formula & case & functional & remark & result \\
\hline
OH-terminated amorphous Al₂O₃ (7.2 OH nm⁻²) & reaction O-H* + GaCl3 → O-GaCl2* + HCl at a full inhibitor layer of aniline (bound by aniline + OH* → C6H6N* + H2O; 4.5 per nm²), less one molecule per cell,, 1.11 nm² of surface per supercell & HSE06-D3(BJ)//r2SCAN+rVV10 & not checked against measurements; one patch of a glass that a learned potential made; the slab has a lower form & apparent barrier (transition state vs. separated reactants) -0.43 eV; activation barrier from the adsorbed state 0.82 eV; increase in TS energy caused by the inhibitor, relative to the uninhibited surface, each at its best site 0.56 eV; reaction energy to the adsorbed products, relative to the separated reactants -0.81 eV; overall reaction energy, separated reactants to separated products -0.39 eV \\
Si₀.₅Ge₀.₅(100)-(2×1) with the dangling bond of each dimer atom saturated by one Cl & reaction Cl* + PH2(tBu) → H* + PH(tBu)Cl (PH2(tBu) = (tert-butyl)phosphine), 1.22 nm² of surface per supercell & rev-vdW-DF2//r2SCAN+rVV10 & r2SCAN+rVV10 missed its lab check on barriers; a lower path may exist; one random arrangement of the alloy & apparent barrier (transition state vs. separated reactants) 1.64 eV \\
pristine Rh(111) & HfCl4 adsorbed on a full inhibitor layer of aniline (bound by aniline → C6H6N* + ½ H2; 3.0 per nm²), 0.99 nm² of surface per supercell & optB88-vdW//r2SCAN+rVV10 & not checked against measurements; its electronic state is in doubt; r2SCAN+rVV10's magnetism here may be an artefact & adsorption energy for molecular (undissociated) adsorption, negative if favourable -1.24 eV \\
4H-SiC(0001) with each outermost Si atom capped by a single OH & reaction Ru(PhEt)(Et-chd) → Ru(PhEt)* + Et-chd (with further changes of bonds; Ru(PhEt)(Et-chd) = (1-ethyl-1,4-cyclohexadiene)(ethylbenzene)ruthenium), 0.98 nm² slab cell, gas phase at 10 Pa & transition-state theory on optB88-vdW//r2SCAN+rVV10 & r2SCAN+rVV10 missed its lab check on sticking probabilities; a lower path may exist; from a constrained structure, not a true saddle; on the hexagonally stacked one of this polytype's two terraces; with estimated vibrations & log10 of the reactive sticking probability at 250 °C -19.9 \\
bare TiN(100) & reaction Mo(PhEt)2 → Mo(PhEt)* + PhEt* (Mo(PhEt)2 = bis(ethylbenzene)molybdenum) at a full inhibitor layer of butanal (bound by butanal → C4H7O* + ½ H2; 5.6 per nm²), less one molecule per cell,, 1.78 nm² cell & optB88-vdW//r2SCAN+rVV10 & not checked against measurements; from a constrained structure, not a true saddle & apparent barrier (transition state vs. separated reactants) 7.31 eV; increase in TS energy caused by the inhibitor, relative to the uninhibited surface, each at its best site 7.47 eV \\
pristine Co(0001) & reaction CoCp(CO)2 → Co(C5H5)(CO)* + CO* (CoCp(CO)2 = dicarbonyl(cyclopentadienyl)cobalt) at a full inhibitor layer of acetylacetone (enol) (bound by Hacac → C5H7O2* + ½ H2; 2.7 per nm²), 1.47 nm² slab cell, gas phase at 10 Pa & transition-state theory on rev-vdW-DF2//r2SCAN+rVV10 & not checked against measurements; from a constrained structure, not a true saddle; the inhibitors move aside, over an unknown barrier; the top may be a constrained point on the way into the layer; with estimated vibrations & activation energy for reaction out of the adsorbed state from the Arrhenius equation at 250 °C 1.47 eV; log10 of the surface reaction rate constant relative to the adsorbed state, k in s⁻¹, T = 250 °C -2.5; log kb (base 10, backward reaction, s⁻¹) at 250 °C -7.6; log10 of the reactive sticking probability at 250 °C -16.2 \\
amorphous MoO₃ with 4.1 OH/nm² (model of the native oxide on Mo) & reaction O-H* + Ru(tmm)(CO)3 → O-Ru(CO)3(tmm·H)* (Ru(tmm)(CO)3 = tricarbonyl(trimethylenemethane)ruthenium) at a full inhibitor layer of pyridine (bound by pyridine → C5H4N* + H*; 2.0 per nm²), 1.46 nm² slab cell, gas phase at 10 Pa & transition-state theory on HSE06-D3(BJ)//r2SCAN+rVV10 & not checked against measurements; a structure isn't fully relaxed; from a constrained structure, not a true saddle; its electronic state is in doubt; one patch of a glass that a learned potential made; the product can fall back, so it assumes a further step that takes 1 s; with estimated vibrations & log10 of the net rate per site in s⁻¹ at 150 °C, ignoring competing reactions -6.8; log10 of the net rate per site in s⁻¹ at 250 °C, ignoring competing reactions -8.1; log10 of the net rate per site in s⁻¹ at 350 °C, ignoring competing reactions -8.9 \\
pristine Ru(0001) & reaction TiBr4 → TiBr3* + Br* at a full inhibitor layer of (dimethylamino)trimethylsilane (bound by SiMe3(NMe2) → SiC5H14N* + ½ H2; 1.9 per nm²), less one molecule per cell,, 1.57 nm² slab cell, gas phase at 10 Pa & transition-state theory on r2SCAN+rVV10 & not checked against measurements; an unconfirmed saddle; the inhibitors move aside, over an unknown barrier; with estimated vibrations & log10 A (s⁻¹), reaction from the adsorbed state, 400 °C 13.2; log10 of the surface reaction rate constant relative to the adsorbed state, k in s⁻¹, T = 400 °C 9.0 \\
N-MoOF₃* on AlN(0001) (surface Al terminated by 75% NH₂ and 25% NH₃), formed by reaction of MoOF₄ with N-H* and elimination of HF & H2 adsorbed, 1.00 nm² slab cell, gas phase at 10 Pa & transition-state theory on rev-vdW-DF2//r2SCAN+rVV10 & not checked against measurements; the polar slab has an unscreened field; the precursor's own reaction is doubtful; the reference surface relaxed to a lower form & log10(equilibrium coverage) of the molecularly adsorbed species at 250 °C, as a fraction of sites and with reactions neglected -8.1 \\
disordered RuO2 layer on Ru(0001), with 3.8 OH per nm² (a model of ruthenium's native oxide) & (cyclopentadienyl)trimethoxohafnium adsorbed, 1.57 nm² cell & optB88-vdW//r2SCAN+rVV10 & not checked against measurements; includes a change of the surface's moments; includes a rearrangement of the surface; its electronic state is in doubt; one patch of a glass that a learned potential made & adsorption energy for molecular (undissociated) adsorption, negative if favourable -2.33 eV \\
OH-terminated amorphous SiO₂ (4.1 OH nm⁻²) & (1,3-cyclohexadiene)(methylcyclopentadienyl)iridium adsorbed on a full inhibitor layer of (dimethylamino)trimethylsilane (bound by SiMe3(NMe2) + H* → SiC3H9* + C2H7N; 2.8 per nm²), less one molecule per cell,, 1.45 nm² of surface per supercell & r2SCAN+rVV10 & one patch of a glass that a learned potential made; the slab has a lower form & shortest intermolecular H···H contact (molecule to inhibitor) 2.19 angstrom; height of the precursor's Ir relative to the undisturbed layer's topmost non-H atom 1.0 angstrom; total Bader charge of the adsorbed molecule 0.01 e \\
pristine Mo(110) & MoCl5 adsorbed on a full inhibitor layer of hexanethiol (bound by HexSH → C6H13S* + ½ H2; 5.9 per nm²), less one molecule per cell,, 1.54 nm² of surface per supercell & transition-state theory on r2SCAN+rVV10 & not checked against measurements; it binds more strongly between the inhibitors; the adsorbed precursor is ionized, so this holds only at about one per cell; the reference layer relaxed to a lower form; with estimated vibrations & Arrhenius activation energy Ea,des for desorption of the intact molecule, T = 400 °C 1.66 eV; log10 of the prefactor of molecular desorption in s⁻¹ at 400 °C 16.8; log10(k_des/s⁻¹) for molecular desorption at 250 °C 0.8; log10(k_des/s⁻¹) for molecular desorption at 400 °C 4.4; log10(k_des/s⁻¹) for molecular desorption at 550 °C 6.7 \\
pristine Cu(111) & reaction [C6H6N]* + TiBr4 → Br* + [C6H6N]TiBr3 at a full inhibitor layer of aniline (bound by aniline → C6H6N* + ½ H2; 5.4 per nm²), less one molecule per cell,, 1.48 nm² slab cell, gas phase at 10 Pa & transition-state theory on rev-vdW-DF2//r2SCAN+rVV10 & not checked against measurements; a lower path may exist; from a constrained structure, not a true saddle; the top may be a constrained point on the way into the layer; with estimated vibrations & log10 of the net rate per site in s⁻¹ at 250 °C, ignoring competing reactions -12.8; log10 of the net rate per site in s⁻¹ at 400 °C, ignoring competing reactions -10.0; log10 of the net rate per site in s⁻¹ at 550 °C, ignoring competing reactions -8.2 \\
pristine W(110) & reaction SiH3(NiPr2) → SiH3* + NiPr2* (SiH3(NiPr2) = (diisopropylamino)silane) at a full inhibitor layer of aniline (bound by aniline → C6H6N* + ½ H2; 2.7 per nm²), 1.48 nm² of surface per supercell & r2SCAN+rVV10 & not checked against measurements; other bonds change too; the inhibitors move aside, over an unknown barrier & reaction energy to the adsorbed products, relative to the separated reactants 0.62 eV \\
Si(100)-(2×1), with one NH2 and one H on each dimer, and every NH2 on the same side of the row & reaction Si-H* + MoOCl4 → Si-Cl* + MoHOCl3, 1.18 nm² cell, gas at 10 Pa & transition-state theory on optB88-vdW//r2SCAN+rVV10 & r2SCAN+rVV10 missed its lab check on sticking probabilities; an electron probably moves on adsorption; with estimated vibrations & log10 of the surface reaction rate constant relative to the adsorbed state, k in s⁻¹, T = 250 °C 5.2 \\
amorphous WO₃ with an OH density of 4.1 nm⁻², as a model of native W oxide & reaction C5H13O2Si* + H2 → C5H14O2Si + H* at a full inhibitor layer of trimethoxy(propyl)silane (bound by Si(nPr)(OMe)3 + H* → SiC5H13O2* + CH4O; 2.0 per nm²), 1.46 nm² of surface per supercell & optB88-vdW//r2SCAN+rVV10 & r2SCAN+rVV10 missed its lab check on layers' densities and losses; one patch of a glass that a learned potential made; the saddle covers only part of the step & activation barrier from the adsorbed state 2.53 eV; apparent barrier (transition state vs. separated reactants) 2.44 eV \\
hydroxylated hexagonal La₂O₃(0001) (10.0 OH/nm²) & tricarbonyl(trimethylenemethane)ruthenium adsorbed on a full inhibitor layer of butanethiol (bound by BuSH + OH* → C4H9S* + H2O; 5.8 per nm²), less one molecule per cell,, 1.20 nm² slab cell, gas phase at 10 Pa & transition-state theory on optB88-vdW//r2SCAN+rVV10 & not checked against measurements; the slab has a lower form; the surface has many forms, and lower ones may exist; with estimated vibrations & log10(equilibrium coverage) of the molecularly adsorbed species at 250 °C, as a fraction of sites and with reactions neglected -6.2 \\
hydroxylated monoclinic ZrO2(-111), with 4.5 bridging OH per nm², carrying the product of O-H* + MoO2(acac)2 → O-MoO2(acac)* + Hacac & reaction MoO2(acac)* + H2 → MoHO(OH)(acac)*, 1.33 nm² slab cell, gas phase at 10 Pa & transition-state theory on HSE06-D3(BJ)//r2SCAN+rVV10 & not checked against measurements; with estimated vibrations & log10 of the surface reaction rate constant relative to the adsorbed state, k in s⁻¹, T = 250 °C -2.5 \\
amorphous Si3N4 with 4.3 F and 4.3 NH per nm² & reaction N-H* + Hf(OtBu)4 → N-Hf(OtBu)3* + tBuOH (Hf(OtBu)4 = tetrakis(tert-butoxo)hafnium), 1.16 nm² cell, gas at 10 Pa & transition-state theory on r2SCAN+rVV10 & this method missed its lab check on sticking probabilities; crowded by its periodic images; its edge-sharing tetrahedra may be unusually reactive; one patch of a glass that a learned potential made; the slab has a lower form & activation energy for reaction out of the adsorbed state from the Arrhenius equation at 250 °C 0.59 eV; log10 A (s⁻¹), reaction from the adsorbed state, 250 °C 11.3; log10 of the surface reaction rate constant relative to the adsorbed state, k in s⁻¹, T = 250 °C 5.7; log kb (base 10, backward reaction, s⁻¹) at 250 °C 6.7; log10 of the reactive sticking probability at 250 °C -3.9 \\
OH-terminated amorphous Ta₂O₅ (4.7 OH nm⁻²) & reaction SiMe3(NMe2) → SiMe3* + NMe2* (SiMe3(NMe2) = (dimethylamino)trimethylsilane), 1.27 nm² slab cell, gas phase at 10 Pa & transition-state theory on ωB97M-V//r2SCAN+rVV10 & r2SCAN+rVV10 missed its lab check on sticking probabilities; one patch of a glass that a learned potential made; the slab has a lower form; with estimated vibrations & log10 of the surface reaction rate constant relative to the adsorbed state, k in s⁻¹, T = 250 °C 3.3 \\
wurtzite CoO(0001) with 5.7 bridging OH per nm² (a model of cobalt's native oxide), carrying the product of Ru(tmm)(CO)3 → C7H5O3Ru* + H* (by C-H scission, and then H2O leaves to the gas, taking the surface's OH with it) & reaction Ru(CO)3(C4H5)* + H2 → Ru(CO)2(C4H5)(H2)* + CO, 1.40 nm² slab cell, gas phase at 10 Pa & transition-state theory on r2SCAN+rVV10 & not checked against measurements; the precursor's own reaction is doubtful & −kB d ln k_des/d(1/T) of the gaseous product at 250 °C 0.41 eV; log10(ν_des / s⁻¹) of the gaseous product at 250 °C 15.9; log10 k_des (k_des in s⁻¹) for the gaseous product at 250 °C 12.0 \\
bare TaN(100), cubic phase, distorted & reaction HfCp(NMe2)3 → Hf(C5H5)(NMe2)2* + NMe2* (HfCp(NMe2)3 = (cyclopentadienyl)tris(dimethylamido)hafnium), 1.54 nm² slab cell, gas phase at 10 Pa & transition-state theory on r2SCAN+rVV10 & this method missed its lab check on sticking probabilities; a structure isn't fully relaxed; the ideal slab's distortion is peculiar to this cell & log kb (base 10, backward reaction, s⁻¹) at 250 °C 2.5; log10 of the reactive sticking probability at 250 °C 0.0 \\
amino-functionalized HfO₂(001) (monoclinic phase, μ-NH₂ coverage 3.8/nm², μ-OH coverage 3.8/nm²) & reaction O-H* + HfCl4 → O-HfCl3* + HCl at a full inhibitor layer of aniline (bound by aniline + NH2* → C6H6N* + NH3; 3.8 per nm²), less one molecule per cell,, 1.06 nm² of surface per supercell & rev-vdW-DF2//r2SCAN+rVV10 & not checked against measurements; the slab has a lower form & overall reaction energy, separated reactants to separated products -0.40 eV \\
pristine Ir(111) & reaction Ru(EtCp)2 → C14H17Ru* + H* (by C-H scission; Ru(EtCp)2 = bis(ethylcyclopentadienyl)ruthenium), 1.02 nm² slab cell, gas phase at 10 Pa & transition-state theory on optB88-vdW//r2SCAN+rVV10 & r2SCAN+rVV10 missed its lab check on sticking probabilities; a higher saddle may lie on the way; crowded by its periodic images; with estimated vibrations & log kb (base 10, backward reaction, s⁻¹) at 250 °C 6.4; log10 of the reactive sticking probability at 250 °C 0.0 \\
CoSi₂(111) (bare, Si-Co-Si termination) & reaction [C6H6N]* + MoCl5 → Cl* + [C6H6N]MoCl4 at a full inhibitor layer of aniline (bound by aniline → C6H6N* + H*; 3.6 per nm²), 1.10 nm² slab cell, gas phase at 10 Pa & transition-state theory on r2SCAN+rVV10 & not checked against measurements; an unconfirmed saddle; the adsorbed precursor is ionized, so this holds only at about one per cell; with estimated vibrations & log10 of the net rate per site in s⁻¹ at 250 °C, ignoring competing reactions -7.1; log10 of the net rate per site in s⁻¹ at 400 °C, ignoring competing reactions -6.0; log10 of the net rate per site in s⁻¹ at 550 °C, ignoring competing reactions -5.2 \\